Computed values

1. AlInP2 in P-4m2, #115, Cd_Al: r2SCAN meta-GGA nearest-neighbour Cd–P distance, charge state 0 2.53 Å, cadmium displacement from the lattice site in the 0 charge state 0.03 Å, nearest-neighbour Cd–P distance, charge state -1 2.55 Å, cadmium displacement from the lattice site in the -1 charge state 0.01 Å
2. zinc-blende GaP in F-43m, Cd on Ga's site: r2SCAN meta-GGA nearest-neighbour Cd–P distance, charge state 0 2.47 Å, cadmium displacement from the lattice site in the 0 charge state 0.03 Å, nearest-neighbour Cd–P distance, charge state -1 2.48 Å, cadmium displacement from the lattice site in the -1 charge state 0.03 Å